DFT results

r²SCAN gives Ca5MgZn2 [I4/mcm] an interband part of Im ε(ω) at a photon energy of 3 eV of 1.5 and an interband part of Im ε(ω) at a photon energy of 5 eV of 3.3.